First-principles data

In3Ga5P2As6 (R3m), at 3 GPa
functional: HSE06
computed minimum direct energy gap: 0.874 eV

MgSe2 (Pnnm)
functional: HSE06
computed minimum direct energy gap: 2.254 eV

ThNBr (P4/nmm, tetragonal)
functional: DD-PBE0
computed minimum direct energy gap: 3.815 eV

C2F6S (P2_1/m, monoclinic), at 1 GPa
functional: r2SCAN+rVV10
computed minimum direct energy gap: 5.366 eV